First-principles data

TiNbRu<sub>4</sub>Al<sub>2</sub> in R-3m, No. 166, (11-20) facet, 4.3 Å film by r²SCAN (remark: doubtful: it includes the strain energy of another functional's geometry) => surface formation energy 2.60 J m-2
ordered Mg<sub>0.5</sub>Zn<sub>0.5</sub>O in C2/m, No. 12, (010) facet, 6.0 Å film by r²SCAN => surface formation energy 1.99 J m-2